Calculated properties

Crystal  Symmetry  Functional  Result
Mg₂Sn₂GeO₈  C2  DFT-HSE06  ρ 5.312 g/cm³; ⟨dNN⟩ 1.966 Å; unit cell dimension a 10.07 Å; b 5.931 Å; length of lattice vector c 5.218 Å; conventional unit-cell parameter β 102.5 deg
TiPd₂SiGe  I4mm  DFT-r2SCAN  ρ 7.588 g/cm³; ⟨dNN⟩ 2.459 Å; average distance from Pd to its 8 nearest neighbors 2.593 Å
Sc₆Bi₂Se₁₁S  Pm  DFT-r2SCAN  ρ 5.482 g/cm³; ⟨dNN⟩ 2.707 Å; unit cell dimension a 11.32 Å; b 3.979 Å; length of lattice vector c 11.34 Å; conventional unit-cell parameter β 109.6 deg
CaNd₂Ni₄Ga₂  C2/m  DFT-PBEsol  ρ 7.223 g/cm³; ⟨dNN⟩ 2.533 Å; unit cell dimension a 9.958 Å; b 4.114 Å; length of lattice vector c 7.983 Å; conventional unit-cell parameter β 98.83 deg